Simulation summary

HSE06 gives orthorhombic Y3SbTe2Cl2 in #65 a computed E_gap of 0.87 eV.
r2SCAN predicts that tetragonal Pb2TlSm in #123 (element: Pb) has a mean screening shift of the Pb 4f7/2 core level of -0.05 eV.
r2SCAN predicts that tetragonal Mn3Ti5N in #123 has a volume per atom of 13.2 Å^3/atom.
r2SCAN predicts that monoclinic TiSrF5 in #14 (remark: the magnetic order is undecided) has a largest atomic magnetic moment of 0.69 μ_B and a net magnetization of 0.10 T.
PBE gives Ga4SiSe4 in I-4 a density of 4.56 g/cm³ and a crystal binding energy relative to isolated atoms of 3.32 eV/atom.
r2SCAN+rVV10 gives orthorhombic SnMn2S4 in #65 a largest atomic magnetic moment of 4.30 μ_B, a net magnetization of 0.00 T and an energy change from FM to the most stable non-FM ordering of -101 meV per magnetic atom.
HSE06 predicts that Na3N in Fm-3m has a computed direct band gap of 0.69 eV.
r2SCAN+U predicts that tetragonal LiMnO2 in I41/amd has an average deinsertion voltage V_av (100% of Li removed) of 3.33 V.
r2SCAN gives tetragonal Co3La2Si3 in #129 a volume per atom of 17.8 Å^3/atom.
PBE predicts that tetragonal Be2Rh2La in #139 has a ΔH_f of -0.51 eV/atom.
r2SCAN+rVV10 predicts that triclinic As3PTeS4 in #2 has a volume per atom of 26.6 Å^3/atom.
r2SCAN linear response, Monte Carlo predicts that tetragonal CoCaN in #131 has a linear-response Néel temperature T_N of 627 K.